Computed values

According to DFT (r2SCAN), a Zn atom (neighbours O at 1.89, 1.90 and 1.99 Å; nearest metal In at 3.30 Å; 2.07 Å from the defect) at an O vacancy (charge +2; the missing O was bonded to 1 Ga and 2 Zn; nearest metals Zn at 2.1 Å, Zn at 3.1 Å, Zn at 3.3 Å, Zn at 3.4 Å and In at 3.4 Å) in InGaZnO4 (amorphous, low density, 5.24 g/cm³) (remark: not checked against measurements; a learned potential made the glass; includes a lasting rearrangement of the glass; without the cell's charged background, about 0.2 eV higher per unit of positive charge; with the core hole its sign may differ) has a Zn 1s XPS binding energy shift (initial-state approximation) referenced to the mean of all Zn sites in the defect-free film of 1.43 eV and a Zn 1s binding energy shift in the initial-state approximation, relative to the same atom without the defect of 1.88 eV.